{"formula": "amorphous Ga-Zn oxide (Ga:Zn = 5:1)", "case": "Ga atom (bonded to 4 O; 2.83 Å from the defect) at interstitial H (charge -1; as H on metal; nearest metals Ga at 1.6 Å, Ga at 2.6 Å, Ga at 2.7 Å, Ga at 2.8 Å and Zn at 2.9 Å)", "xc": "LAK on r²SCAN geometries", "remark": "such values missed their lab check; a learned potential made the glass; usually not the lowest form at this charge", "gallium-71 quadrupolar coupling C_Q [MHz]": 5.4}
{"formula": "amorphous Ga-Zn mixed oxide with a molar Ga-to-Zn ratio of 1:1", "case": "Ga atom (bonded to 4 O; 3.24 Å from the defect) at an O vacancy holding two H (charge 0; as two H on metals; the missing O was bonded to 2 Ga and 1 Zn; nearest metals Ga at 1.8 Å, Ga at 2.1 Å, Zn at 2.1 Å, Ga at 3.5 Å and Zn at 3.7 Å)", "xc": "HSE06 on r²SCAN geometries", "remark": "such values missed their lab check; a learned potential made the glass", "gallium-71 quadrupolar coupling C_Q [MHz]": -16.2}